{"formula": "Cs2ZnGe3S8", "sg": "P21/c", "xc": "DFT-LDA", "formation enthalpy [eV atom⁻¹]": -0.75}